compound & system & functional & remark & core-level W 4f7/2 binding energy (from the Fermi level, calibrated to one measured line) [eV] & core-level W 4f7/2 binding-energy shift (relative to the substrate's own line) [eV] & initial-state part of the W 4f7/2 shift (relative to the substrate's own line) [eV] & final-state (screening) part of the W 4f7/2 shift (relative to the substrate's own line) [eV] \\
\hline
adsorbate-free W(110) & surface W atom (bonded to H and 10 W; level with the adsorbate-free surface's top heavy atom; one of 2 alike) beside reacted HCl (split into Cl (on W) and H (on W)), adsorbate coverage of 0.88 per nm² & r²SCAN ΔSCF on r²SCAN+rVV10 geometries & its lab check passed, but had no case like this; other products may be lower & 31.18 & -0.21 & -0.08 & -0.13 \\